Calculated properties

r2SCAN+rVV10 run on AgAlP2S6 (#5) finished: P rms displacement from equilibrium along a, ⟨u_a²⟩^(1/2), at 298 K = 0.081 Å, √⟨u_b²⟩ of P at 298 K = 0.082 Å, rms displacement of P along c at 298 K = 0.106 Å, S rms displacement from equilibrium along a, ⟨u_a²⟩^(1/2), at 298 K = 0.098 Å, √⟨u_b²⟩ of S at 298 K = 0.098 Å, rms displacement of S along c at 298 K = 0.117 Å
r2SCAN+rVV10 run on Au3Cl4Cs8F (#166) finished: principal EFG component Vzz at the Au site = -1.69 ×10²¹ V/m², gold electric field gradient (EFG) asymmetry parameter = 0.68, Au quadrupolar coupling magnitude = 22.3 MHz, maximum gold nuclear quadrupole resonance (NQR) frequency = 12.0 MHz, fluorine electric field gradient (EFG) asymmetry parameter = 0.00
G₀W₀@r2SCAN, plus r2SCAN's shift by spin-orbit coupling run on cesium metavanadate (CsVO3) (#57), structure relaxed at the r²SCAN level finished: calculated minimum vertical gap between the valence and conduction bands = 5.48 eV
r²SCAN run on AgLi3Np2Se6 (#12) finished: formation energy per atom = -1.39 eV per atom
r²SCAN run on AuCa2Pt (#11) finished: principal EFG component Vzz at the Pt site = 10.6 ×10²¹ V/m², platinum electric field gradient (EFG) asymmetry parameter = 0.43, principal EFG component Vzz at the Au site = 15.9 ×10²¹ V/m², gold electric field gradient (EFG) asymmetry parameter = 0.75, Au quadrupolar coupling magnitude = 211 MHz, maximum gold nuclear quadrupole resonance (NQR) frequency = 115 MHz
r²SCAN run on Au2Ga2SrZn (#164), 197Au Mössbauer effect finished: quadrupole splitting (QS) at the Au site = 1.06 mm/s, principal EFG component Vzz at the Au site = 10.0 ×10²¹ V/m², gold electric field gradient (EFG) asymmetry parameter = 0.00
r²SCAN run on Ga4PtRh3Sr2 (#115) finished: principal EFG component Vzz at the Pt site = 25.5 ×10²¹ V/m², platinum electric field gradient (EFG) asymmetry parameter = 0.00
r²SCAN run on CrMn3Nb2 (#166) finished: paramagnetic Curie temperature θp = -1180 K
r2SCAN+U run on CoO6OsSr (#149) finished: principal EFG component Vzz at the Os site = -22.6 ×10²¹ V/m², osmium electric field gradient (EFG) asymmetry parameter = 0.08, Os quadrupolar coupling magnitude = 471 MHz, maximum osmium nuclear quadrupole resonance (NQR) frequency = 236 MHz
r2SCAN with HSE06 band edges run on beta-Cs2I4O11, V_Cs defect, 4e site (0.12, 0.25, 0.06) finished: unpaired-spin count for q = 0 = 1
HSE06+D3 run on alpha-yttrium finished: net spin moment = 0.70 Bohr magnetons per atom
r2SCAN with hybrid band edges run on AlGaAs2/amorphous Nb0.7La0.3O2.2 interface (remark: a learned potential made the glass; this method failed its lab check) finished: CBO (insulator relative to the semiconductor) = 0.175 eV
r2SCAN+rVV10 with HSE06 band edges run on 1L-BiOCl in contact with 1T-TaS2 (remark: this method failed a lab check: a barrier's change between two contacts, against spectra) finished: n-type SBH = 0.528 eV
r2SCAN+rVV10 run on tetragonal InGaSb2(001) [zincblende (100)] with a zinc-blende AlSb(100) overlayer, lattice match 4 finished: W_sep = 1.85 J/m2
r²SCAN run on IrRhW (#11) finished: Ir quadrupolar coupling magnitude = 121 MHz, maximum iridium nuclear quadrupole resonance (NQR) frequency = 66.7 MHz
r²SCAN run on Au3Ga4Si2Sr2 (#65) finished: silicon electric field gradient (EFG) asymmetry parameter = 0.00
r²SCAN run on Al2Ca5Sb (#140), 121Sb Mössbauer effect finished: antimony isomer shift referenced to InSb = 1.16 mm/s, quadrupole coupling eQV_zz at the Sb site = 0.05 mm/s, principal EFG component Vzz at the Sb site = -0.112 ×10²¹ V/m², antimony electric field gradient (EFG) asymmetry parameter = 0.00
r²SCAN run on BeSe2Zn (#122) finished: hole-polaron mass m_pol = 0.76 m_e
r²SCAN run on HfIr2LaNb (#119) finished: principal EFG component Vzz at the Hf site = 27.4 ×10²¹ V/m²
HSE06 + SOC run on CuAlBr4 (P-42c), holes finished: S (600 K, doping 1e+18 cm⁻³) = 772 uV/K, S (600 K, doping 1e+19 cm⁻³) = 574 uV/K, S (600 K, doping 1e+20 cm⁻³) = 379 uV/K, S (600 K, doping 1e+21 cm⁻³) = 200 uV/K
r²SCAN run on YBiRuO6 (P-31c) finished: spin wave stiffness parameter Dsw = 338 meV Å², exchange stiffness coefficient = 2.4 pJ/m
r²SCAN run on iridium trifluoride (IrF3) (#227) finished: principal EFG component Vzz at the Ir site = 3.28 ×10²¹ V/m², iridium electric field gradient (EFG) asymmetry parameter = 0.00, Ir quadrupolar coupling magnitude = 64.8 MHz, maximum iridium nuclear quadrupole resonance (NQR) frequency = 32.4 MHz
r2SCAN+rVV10 run on Cl4F2OsRb2 (#139) finished: principal EFG component Vzz at the Os site = 23.2 ×10²¹ V/m², osmium electric field gradient (EFG) asymmetry parameter = 0.00
r2SCAN+U run on Mo2NaO8V (#12) finished: distance to the convex hull = 22 meV atom⁻¹